Calculations on BiMgSbSn [R3m] with MVS yield an electronic density of states near the Fermi level (within about 0.2 eV) of 0.076 states/eV per atom.
With WC, we obtain for InSn [P4/mmm] an electronic density of states near the Fermi level (within about 0.2 eV) of 0.535 states/eV per atom.
Calculations on CdAu2Al [P4/mmm] with HSE06 yield an electronic density of states near the Fermi level (within about 0.2 eV) of 0.231 states/eV per atom, a mean Fermi velocity ⟨v_F⟩ of 12.98 10⁵ m/s, a Hill-averaged shear modulus G_H of 18.18 GPa, a VRH Young's modulus of 51.67 GPa, a second-order elastic constant C11 of 114.9 GPa and a second-order elastic constant C12 of 96.62 GPa.
With HSE06, we obtain for Ni2Si3 [P63/mmc] an electronic density of states near the Fermi level (within about 0.2 eV) of 0.212 states/eV per atom.